crystal	case	functional	remark	decadic logarithm of the uptake rate ratio r(Ru(0001))/r(HfO2) at 150 °C	decadic logarithm of the uptake rate ratio r(Ru(0001))/r(HfO2) at 250 °C
bare Ru(0001) versus amorphous HfO2 with 6.7 OH per nm²	initial uptake of tetrakis(tert-butoxo)hafnium after the inhibitor butylphosphonic acid (100 Pa; a full layer wherever it stays), precursor at 10 Pa	transition-state theory on r2SCAN+rVV10 (no better than guessing on published processes)	this method missed its lab check on sticking probabilities; first steps on ideal surfaces, not a film's selectivity; one patch of a glass that a learned potential made; this approach missed its lab check on selectivity; uptake on HfO2 is rough; uptake on Ru(0001) may be too low	-42.4	-34.0